Be4HgS5 [No. 119], ε_[110] = -1%, uniaxial
functional: r2SCAN meta-GGA
lowest optical phonon at the zone centre (negative if imaginary): 25.81 cm⁻¹
mean electronic relative permittivity: 5.671
long-wavelength refractive index (mean over directions): 2.381

Ir5Co3 [P4/mmm]
functional: HSE06 hybrid DFT
formation energy: 0.0 eV/atom

SnGe12Si3 [No. 156], +3% isotropic strain within the (0001) plane
functional: HISS
theoretical smallest direct gap: 0.257 eV
energy relative to the unstrained cell: 25.64 meV/atom
mean in-plane stress, positive in tension: 5.814 GPa

ZnAg2SiSTe3 [No. 8], fixed Ag2CdSiSTe3 cell
functional: HSE06 hybrid DFT
theoretical smallest direct gap: 0.925 eV

RbPN2 [No. 227]
functional: PET-OMat-S (machine-learned potential)
shear modulus (Hill average): 107.2 GPa
Young's modulus (Hill average): 260.3 GPa
elastic constant C11: 234.8 GPa
elastic constant C12: 109.8 GPa
elastic constant C44: 154.0 GPa
Poisson's ratio (Hill average): 0.214

MoGdN3 [No. 63]
functional: mBEEF
theoretical band gap: 1.0 eV

Sn3S2Se [No. 71]
functional: rSCAN
formation energy: -0.4 eV/atom

Ca3PBr3 [No. 221], ε_[001] = -1%, uniaxial
functional: WC
energy relative to the unstrained cell: 0.833 meV/atom
uniaxial stress, positive in tension: -0.976 GPa

BiRh2Ti2As [No. 115]
functional: r2SCAN+D3(BJ)
remark: doubtful
static dielectric constant: 27

Zn5Pb [R32]
functional: r2SCAN meta-GGA
density of states within about 0.2 eV of the Fermi level: 0.233 states/eV per atom
shear modulus (Hill average): 9.46 GPa
Young's modulus (Hill average): 26.94 GPa
elastic constant C11: 99.00 GPa
elastic constant C12: 67.16 GPa
elastic constant C13: 39.98 GPa

CdZnHgMgTe4 [No. 8], -2% isotropic strain within the (010) plane
functional: r2SCAN meta-GGA
volume: 33 Å³/atom

Zn2CdMg2Te5 [No. 160]
functional: PET-OMat-S (machine-learned potential)
shear modulus (Hill average): 14.71 GPa
Young's modulus (Hill average): 38.93 GPa
elastic constant C11: 56.73 GPa
elastic constant C12: 27.93 GPa
elastic constant C13: 23.01 GPa
elastic constant C33: 68.56 GPa